DD-r2SCAN predicts that Al on Ti's site in rutile TiO2 (P42/mnm) (net spin 2 μB at charge +1 and 1 μB at charge 0) (remark: depends on the cell's size; from an extrapolated curve; such values missed their lab check) has an E_rel (q = +1, from the q = 0 geometry) of 1.16 eV and a Huang–Rhys S of the final charge state +1 after a vertical transition at the geometry of charge state 0 of 35.